{"compound": "GaN2Y", "space_group": "P-4m2", "system": "uniaxial [001] strain of +0.75%", "method": "HSE06@PBE", "calculated band gap [eV]": 1.5}
{"compound": "NbO4Sc", "space_group": "P-4m2", "method": "DFT-LDA", "formation energy [eV per atom]": -3.4}
{"compound": "C2Hf3", "space_group": "P6_3/mmc", "system": "at a pressure of 3 GPa", "method": "GGA-PBEsol", "calculated band gap [eV]": 0.0}
{"compound": "CoFe", "space_group": "P-6m2", "method": "GGA-PBE", "density of states within about 0.2 eV of the Fermi level [states/eV per atom]": 1.704, "mean Fermi velocity [10⁵ m/s]": 2.540}